Calculated properties

Crystal & Case & Theory & Remark & log10[uptake rate on Cu(111) / uptake rate on Al$_2$O$_3$] at 250 °C & log10[uptake rate on Cu(111) / uptake rate on Al$_2$O$_3$] at 350 °C \\
\hline
Cu(111) (clean) vs. a-Al$_2$O$_3$ (7.2 OH nm⁻²) & initial uptake of isopropoxodimethylaluminium after the inhibitor acetic acid (100 Pa; a full layer wherever it stays), partial pressure of the precursor: 10 Pa & transition-state theory on optB88-vdW//r²SCAN+rVV10 (no better than guessing on published processes) & r2SCAN+rVV10 missed its lab check on sticking probabilities; first steps on ideal surfaces, not a film's selectivity; one patch of a glass that a learned potential made; the slab has a lower form; this approach missed its lab check on selectivity; uptake on Al2O3 may be too low; uptake on Cu(111) is rough & 14.1 & 12.4 \\